[GGA-PBEsol] scheelite lanthanum orthoniobate: lowest zone-center optical phonon frequency (negative if imaginary) = 78.87 cm-1, average electronic part of the relative permittivity = 4.768, long-wavelength refractive index n∞ averaged over polarisation directions = 2.184, birefringence (ne − no) = -0.050; vs experimental value: LaNbO4 (fergusonite, C2/c): refractive index 2.077 (single crystal, least principal value)
[vdW-DF2] InB₂N₂P [No. 119]: E_form = 0.07 eV/atom